First-principles data

- HfPd5Al (P4/mmm, No. 123): HSE12s density of states within about 0.2 eV of the Fermi level 0.157 states/eV per atom
- Hf3NbC4 (Cmmm, No. 65): r²SCAN density of states within about 0.2 eV of the Fermi level 0.193 states/eV per atom